| crystal | case | functional | remark | s-orbital spin population in the atom's PAW sphere [electrons] | atomic p spin population (PAW sphere) [electrons] | d contribution to the atomic spin moment inside the PAW sphere [electrons] |
|---|---|---|---|---|---|---|
| a-InGaZnO₄ at a low density of 5.53 g/cm³ | In atom (neighbours O at 2.09, 2.14, 2.17, 2.19, 2.22 and 2.50 Å; nearest metal Zn at 2.96 Å; 4.31 Å from the defect) at an O vacancy holding one H (charge 0; as H on metal; the missing O was bonded to 3 In and 1 Ga; nearest metals Ga at 1.9 Å, In at 2.3 Å, In at 2.5 Å, In at 2.8 Å and In at 2.9 Å) | r²SCAN | a learned potential made the glass; this form is never the stable one in HSE06 | 0.001 | 0.001 | 0.001 |